First-principles data

* CrZn$_6$ (I4/mmm), Ni substituting for Zn (site 1 of 2), on 1 of 24 sublattice sites: PBEsol+DMFT largest screened d-shell local moment in the paramagnetic phase 1.857 μ_B, largest instantaneous d-shell magnetic moment 2.639 μ_B
* iron(II) pyrophosphate (C2/m), (0 1 0) slab, film thickness 12.0 Å: DFT-PBEsol surface formation energy 0.40 J/m2
* MoReSe$_4$ (Pmmn), ultrathin sheet, layer number N = 1: rVV10 ΔH$_f$ -0.23 eV per atom
* AlCr$_4$Te$_8$ (F$\bar{4}$3m), (0 0 1) slab, film thickness 11.1 Å: DFT-PBEsol electronic density of states near the Fermi level (within about 0.2 eV) 0.246 states/eV per atom, spin polarization P close to the Fermi level 86.17 %, maximum spin magnetic moment on a single atom 2.941 μ_B
* Ba2Pt2Ga2SnPbGe2 (C2): LAK (remark: doubtful: it includes the strain energy of another functional's geometry) ΔH$_f$ -0.59 eV per atom
* MgB4 (Pnma), Ag substituting for Mg, 1 in 8: DFT-PBEsol computed largest energy gap near the Fermi level 0.216 eV, computed highest occupied to lowest unoccupied eigenvalue gap 0.000 eV
* AlRu$_4$Ta$_2$Ti (P4/mmm), (1 1 0) slab, film thickness 6.6 Å: DFT (r2SCAN) workfunction 4.73 eV
* SrPt2In3 (Cmcm), (110) surface, 6.7 Å film: SG4 (remark: doubtful: it includes the strain energy of another functional's geometry) surface formation energy 0.83 J/m2